VCr2Pt9 in P4/mmm, No. 123 was studied in r²SCAN, where its sizes of spin moments (with spin-orbit coupling, V) equals 1.42 μB, its sizes of spin moments (with spin-orbit coupling, Cr) equals 3.15 μB, its sizes of spin moments (with spin-orbit coupling, Pt) equals 0.10 μB and its net spin moment (with spin-orbit coupling) equals 7.09 μB per formula unit.